PBEsol ΔSCF on r2SCAN+rVV10 geometries gives an Al atom (in CH3Al; bonded to C, and to 3 Ge of the surface) of the adsorbed product of the step AlMe2* → AlMe* + Me* (earlier: AlMe3 monomer dissociates at its bond to Me) on bare Ge(100), with buckled dimers (p(2×2)) (coverage 0.78 per nm²) (remark: not checked against measurements; the product may have lower forms) a core-level Al 2p3/2 binding-energy shift (relative to Al bonded to 3 C in gaseous AlMe3) of -1.56 eV.

PBEsol ΔSCF on r2SCAN+rVV10 geometries predicts that a surface Al atom (bonded to 3 N, and to N of the adsorbate; 1.7 Å below the adsorbate-free surface's top heavy atom) beside intact adsorbed pyridine on AlN(0001) surface with three F atoms per four surface Al atoms (θ = 1.00 nm⁻²) (remark: its lab check passed, but had no case like this; the slab has an unscreened polarization field; the slab's own field lowers the top's lines by roughly 0.55 eV against the substrate's; a bond of the surface opens) has a core-level Al 2p3/2 binding-energy shift (relative to the substrate's own line) of 0.01 eV.

HSE06 ΔSCF on r2SCAN+rVV10 geometries gives a surface Al atom (bonded to 3 O, and to C of the adsorbate; level with the adsorbate-free surface's top heavy atom) beside reacted SiMe3(NMe2) (split into C4H12NSi (on Al and O) and CH3 (on Al)) on clean surface of Al2O3 in the amorphous phase (θ = 0.90 nm⁻²) (remark: its lab check passed, but had no case like this; one small patch, and a learned potential made the glass; other products may be lower) a core-level Al 2p3/2 binding-energy shift (relative to the substrate's own line) of -1.05 eV.

PBEsol ΔSCF on r2SCAN+rVV10 geometries gives an Al atom (in C4H10AlO; bonded to O and C, and to 2 O of the surface) of the adsorbed product of the step O-H* + AlMe2(OiPr) → O-AlMe(OiPr)* + CH4 on a-SiO2 (4.1 OH/nm²) (θ = 0.69 nm⁻²) (remark: not checked against measurements; one small patch, and a learned potential made the glass; the surface is metastable, as it has a lower form; the product may have lower forms) a core-level Al 2p3/2 binding-energy shift (relative to Al bonded to O and 2 C in gaseous AlMe2(OiPr)) of 0.11 eV.

HSE06 ΔSCF on r2SCAN+rVV10 geometries gives an Al atom (in AlCl2; bonded to 2 Cl, and to 2 O of the surface) of reacted AlCl3 (split into AlCl2 (on O and Zn) and Cl (on Zn)) on hydroxyl-terminated wurtzite ZnO(0001) with bridging OH at a surface density of 5.6 nm⁻² (θ = 0.92 nm⁻²) (remark: not checked against measurements; the slab has an unscreened polarization field; other products may be lower) a core-level Al 2p3/2 binding-energy shift (relative to Al bonded to 3 Cl in gaseous AlCl3) of -4.78 eV.

r2SCAN ΔSCF on r2SCAN+rVV10 geometries gives an Al atom (in AlClHO; bonded to O and Cl, and to 2 O of the surface) of the adsorbed product of the step O-AlCl2* + H2O → O-AlCl(OH)* + HCl (earlier: AlCl3 monomer binds at O-H and loses Cl as HCl) on hydroxylated (0001) surface of hexagonal La2O3 with 10.0 OH groups per nm² (θ = 0.83 nm⁻²) (remark: not checked against measurements; one of several forms of this termination; the surface is metastable, as it has a lower form; the product may have lower forms; a little less sure, as it converged slowly) a core-level Al 2p3/2 binding-energy shift (relative to Al bonded to 3 Cl in gaseous AlCl3) of -5.16 eV and a final-state (screening) part of the Al 2p3/2 shift (relative to Al bonded to 3 Cl in gaseous AlCl3) of -0.96 eV.